DFT results

CH₂CHCC(a) → CHCHCC(a) + H(a) on Ti₅Si₃(0001)-Si/Ti | rev-vdW-DF2 (remark: the program warned about an electronic state) | C-H separation at the saddle point for the dissociating bond: 1.45 Å | TS imaginary mode frequency with a frozen slab (absolute value): 848 1/cm | Q_ads^TS (Bader, net): -2.71 e | zero-point energy correction to the forward activation energy: -0.16 eV
Ru(0001) covered by a quarter monolayer of hcp-hollow O in a (2×2) structure, gain peak (mostly the C-H stretch of CH3 bonded to N; the 2nd highest in wavenumber of 3 such) in the infrared difference spectrum (after less before, reacting groups only, field normal to the surface, 20 cm-1 line width) of the step Ti(NMe2)4 → Ti(NMe2)3* + NMe2*, 1.0 nm² surface cell | r²SCAN+rVV10 (remark: such values missed their lab check in r2SCAN+rVV10; the product may have lower forms) | harmonic vibrational wavenumber ν̃: 2756 1/cm